First-principles data

1. Mg3CdTe4 (P-43m), As on Mg's site, an ordered alloy: r2SCAN+rVV10 nearest-neighbor As-Te distance (charge state 0) 2.80 angstrom, displacement of As from the lattice site in charge state 0 0.67 angstrom, nearest-neighbor As-Te distance (charge state -1) 2.81 angstrom, displacement of As from the lattice site in charge state -1 1.16 angstrom, nearest-neighbor As-Te distance (charge state -2) 2.66 angstrom, displacement of As from the lattice site in charge state -2 2.08 angstrom